When a substitutional carbon impurity at the nitrogen site complexed with a substitutional phosphorus impurity at the silicon site (C_N–P_Si) in β-silicon nitride (charge 0, on the N site with 3 Si at 1.73 to 1.74 Å, atom: P with 1 C at 1.66 Å and 3 N at 1.69 Å, part of the defect) is calculated with r²SCAN ΔSCF (remark: such values missed their lab check, which had only other elements), the P 2p core-level shift with respect to P_Si in the +1 charge state is -1.61 eV, the initial-state component of the P 2p XPS chemical shift, referenced to phosphorus substituting for silicon in the +1 charge state is -1.51 eV and the final-state relaxation contribution to the P 2p BE shift (reference: P on the Si sublattice at charge +1) is -0.10 eV.